PBEsol on HSE06 geometries predicts that a vacancy of O next to a vacancy of O in monoclinic ZrO2 [P21/c] (charge -1, spin 1/2, on the O site with 4 Zr at a mean 2.21 Å and the O site with 4 Zr at a mean 2.21 Å, about Ci symmetry, nucleus: Zr with 7 O at 2.03 to 2.29 Å, 3.93 Å from the atom with the most spin, mean of 2 alike) (remark: not checked against measurements) has a ⁹¹Zr quadrupole coupling constant CQ of -24.3 MHz.
PBEsol on HSE06 geometries gives the V_Zr defect in monoclinic HfO4Zr [No. 7] (polar orthorhombic phase, Hf and Zr in alternate (001) planes, charge -1, spin 1/2, about C1 symmetry, nucleus: Zr with 7 O at 2.09 to 2.32 Å, 2.98 Å from the atom with the most spin) (remark: the state is in doubt) a ⁹¹Zr quadrupole coupling constant CQ of -35.5 MHz and a spin density integrated over the atom's Voronoi cell of 0.009 electrons.